Simulation summary

| crystal | space group | theory | average volume per atom [Å3/atom] |
|---|---|---|---|
| CsKIn$_2$Pb$_2$ | P4mm | MACE-MPA-0 (machine-learned potential) | 39.4 |